First-principles data

With r²SCAN, we obtain for orthorhombic MgNiIr intermetallic (Cmcm, orthorhombic) a mass per unit volume of 10.61 g/cm3, an energy relative to competing phases of -23 meV per atom, a cohesive energy of 4.81 eV per atom and a density of states at the Fermi energy of 0.69 per eV per atom. Calculations on Yb4Mg2Sb2S3 (P-3m1) with HSE06 yield a computed smallest valence-to-conduction band separation at the same k-point of 1.37 eV. Calculations on the (0001) surface of rhombohedral Sc₃Pb₂N₂ (scandium lead nitride) (R3̄m, rhombohedral) with r²SCAN yield a workfunction of 4.66 eV. With GGA-PBEsol, we obtain for RhPt2Hg2Ga2 (I4/mmm) a cell volume per atom of 16.1 A^3/atom. Calculations on rhombohedral As₄S₃₀ (R3, rhombohedral) with r2SCAN+rVV10 yield a computed E_gap of 2.67 eV. With r²SCAN, we obtain for rhombohedral DyOF a mass per unit volume of 8.40 g/cm3 and an energy relative to competing phases of -34 meV per atom. Experimentally, DyOF (phase not stated) has a density of 8.18 g/cm³. Calculations on rhombohedral Ti₅Ga₂C₃ (titanium gallium carbide) (R3̄m, rhombohedral) with r²SCAN yield a net magnetic moment μ of 0.00 μ_B/atom. Calculations on orthorhombic Zr₂₂CsSi₁₆Te₄ (001) (Cmmm, orthorhombic) with r²SCAN yield a workfunction of 1.17 eV.